## Hg3TeSe2 (space group Cc)
r2SCAN+rVV10 results
density: 7.97 g/cm³
energy above competing phases: 21 meV/atom
cohesive energy: 1.89 eV/atom
states at Fermi level: 0.01 per eV per atom

## PtHfO4 (space group Pmn21)
DFT-r2SCAN results
density: 10.39 g/cm³
energy above competing phases: 39 meV/atom
cohesive energy: 6.08 eV/atom

## LaRu₂As₂ (space group I4/mmm)
DFT-r2SCAN results
density: 8.56 g/cm³
energy above competing phases: 4 meV/atom
cohesive energy: 5.31 eV/atom
states at Fermi level: 0.47 per eV per atom

## CsAgTe (space group C2/m)
r2SCAN+rVV10 results
density: 5.41 g/cm³
energy above competing phases: 18 meV/atom
cohesive energy: 2.89 eV/atom

## ScIrTe₃ (space group Pna2₁), spin-restricted
DFT-r2SCAN results
density: 8.26 g/cm³
cohesive energy: 4.25 eV/atom
states at Fermi level: 0.031 per eV per atom

## Ca3MgZn6N6F2 (space group R3m)
DFT-r2SCAN results
density: 5.03 g/cm³
energy above competing phases: 45 meV/atom
cohesive energy: 3.69 eV/atom

## Rb₃K₃NaMg₇H₈F₁₃ (space group Pmm2)
DFT-r2SCAN results
density: 3.03 g/cm³
energy above competing phases: 30 meV/atom
cohesive energy: 3.67 eV/atom

## ordered Hg₀.₂Zn₀.₈Te (space group P2₁)
r2SCAN+rVV10 results
density: 6.24 g/cm³
energy above competing phases: 8 meV/atom
cohesive energy: 2.45 eV/atom

## ScZrTe6 (space group Pm)
r2SCAN+D4 results
density: 6.20 g/cm³
energy above competing phases: 63 meV/atom
states at Fermi level: 0.24 per eV per atom

## ordered Ga₁.₅Al₀.₅O₃ (space group Pna2₁)
DFT-r2SCAN results
density: 5.59 g/cm³
energy above competing phases: 16 meV/atom
cohesive energy: 5.26 eV/atom

## NbV3Co4Si4 (space group P-43m)
DFT-r2SCAN results
density: 6.12 g/cm³
energy above competing phases: 42 meV/atom
cohesive energy: 5.37 eV/atom

## AgThNTe (space group P4/nmm)
DFT-r2SCAN results
density: 9.01 g/cm³
energy above competing phases: -3 meV/atom
cohesive energy: 5.31 eV/atom

## Hf₃N₄H (space group P4mm)
DFT-r2SCAN results
density: 11.09 g/cm³
energy above competing phases: 140 meV/atom
cohesive energy: 6.58 eV/atom
states at Fermi level: 0.12 per eV per atom

## NaBeP (space group P6̄m2)
r2SCAN+rVV10 results
density: 2.03 g/cm³
energy above competing phases: 24 meV/atom
cohesive energy: 3.41 eV/atom

## Ti(TeO₃)₂ (space group P2₁)
r2SCAN+rVV10 results
density: 5.28 g/cm³
energy above competing phases: 28 meV/atom
cohesive energy: 4.87 eV/atom

## Pd₃CuZn₅ (space group C2/m), spin-restricted
DFT-r2SCAN results
density: 9.57 g/cm³
cohesive energy: 3.03 eV/atom
states at Fermi level: 0.366 per eV per atom